Calculations on the (100) TlInBi2 surface in Pmma, no. 51 (4.8 Å thick film) with DFT (r2SCAN) (remark: doubtful: it includes the strain energy of another functional's geometry) yield a surface energy of 0.2 J/m2.

Calculations on the (11-20) surface of ScInN2 in P3m1 (5.3 Å film) with DFT (PBEsol) yield a surface energy of 1.6 J/m2.

Calculations on the (10-10) surface of Pt2Si in P-62m (16.9 Å film) with DFT (PBEsol) yield a surface energy of 1.8 J/m2.

With DFT (r2SCAN), we obtain for the (100) ZrTi2O surface in Cmmm, no. 65 (7.0 Å thick film) a surface energy of 2.0 J/m2.

With PBE+D3, we obtain for the (11-20) GaAl3As4 surface in R3m, no. 160 (4.0 Å thick film) (remark: doubtful: it includes the strain energy of another functional's geometry) a surface energy of 0.8 J/m2.

Calculations on the (010) Ta3CN2 surface in Amm2, no. 38 (9.2 Å thick film) with PET-OMAD-S (machine-learned potential) yield a surface energy of 3.2 J/m2.

Calculations on the (110) surface of vacancy-ordered double perovskite Cs2SnCl6 in Fm-3m (7.3 Å film) with DFT (r2SCAN) yield a surface energy of 0.1 J/m2.

With rigid-ion Morse (force field), we obtain for the (0001) ilmenite-type MgSnO3 surface in R-3, no. 148 (9.4 Å thick film) a surface energy of 1.0 J/m2.

With DFT (r2SCAN), we obtain for the (11-20) CuPt-type InAlP2 surface (10.1 Å thick film) (remark: doubtful: it includes the strain energy of another functional's geometry) a surface energy of 0.8 J/m2.

Calculations on the (0001) α-quartz SiO2 surface (5.5 Å thick film) with SevenNet-0 (machine-learned potential) yield a surface energy of 2.2 J/m2. When SiO2 (quartz, P3121) is measured, the mean surface energy is 0.78 J/m² (powder).

With DFT (PBEsol), we obtain for the (110) surface of Li2AgPb in F-43m (7.0 Å film) a surface energy of 0.7 J/m2.

With DFT (r2SCAN), we obtain for the (100) MgSc2Ga2 surface in P4/mbm, no. 127 (14.5 Å thick film) (remark: doubtful: it includes the strain energy of another functional's geometry) a surface energy of 1.6 J/m2.

Calculations on the (110) CoNiAl2 surface in P4/mmm, no. 123 (8.2 Å thick film) with DFT (PBEsol) (remark: doubtful: it includes the strain energy of another functional's geometry) yield a surface energy of 2.0 J/m2.

With DFT (PBEsol), we obtain for the (001) ZrS2 surface in P21/c, no. 14 (15.6 Å thick film) a surface energy of 0.9 J/m2.

Calculations on the (010) Ti2SiGe surface in P-6m2, no. 187 (5.2 Å thick film) with PET-OMat-S (machine-learned potential) yield a surface energy of 1.5 J/m2.

Calculations on the (001) rock-salt TaC surface (11.1 Å thick film) with DFT (PBE) (remark: doubtful: it includes the strain energy of another functional's geometry) yield a surface energy of 1.5 J/m2. When TaC (phase not stated) is measured, the mean surface energy is 1.29 J/m² (1373 K).

Calculations on the (0001) PaPt3 surface in P63/mmc, no. 194 (5.0 Å thick film) with DFT (r2SCAN) yield a surface energy of 1.4 J/m2.

With DFT (PBEsol), we obtain for the (110) surface of zinc-blende HfC in F-43m (14.1 Å film) a surface energy of 2.1 J/m2. When HfC (phase not stated) is measured, the mean surface energy is 2.13 J/m² (1723 K, multiphase equilibrium).

Calculations on the (110) SrCO3 surface in Pnma, no. 62 (11.2 Å thick film) with DFT (PBE) yield a surface energy of 0.5 J/m2.

With DFT (PBEsol), we obtain for the (001) scheelite-type HfGeO4 surface (8.0 Å thick film) (remark: doubtful: it includes the strain energy of another functional's geometry) a surface energy of 1.3 J/m2.

With DFT (PBE), we obtain for the (110) cubic GaN surface (6.4 Å thick film) a surface energy of 1.7 J/m2.

Calculations on the (100) Ag2HgSiTe4 surface in I-42m, no. 121 (15.5 Å thick film) with MACE-MPA-0 (machine-learned potential) yield a surface energy of 0.3 J/m2.

Calculations on the (100) In5P3As2 surface in I-4m2, no. 119 (8.4 Å thick film) with DFT (r2SCAN) (remark: doubtful: it includes the strain energy of another functional's geometry) yield a surface energy of 0.6 J/m2.

With DFT (LDA), we obtain for the (10-10) Nb2CN surface in R-3m, no. 166 (5.4 Å thick film) a surface energy of 3.2 J/m2.